Computed values

According to PET-OMAD-S (machine-learned potential), a neutral Cu monovacancy in AuAgCu2 [#123] (32-atom cell, from the pure elements) has a defect formation energy of 0.7 eV.
According to DFT-LDA, ZrMoO4 [I41/amd] has a maximum atom-resolved spin moment of 1.190 μ_B.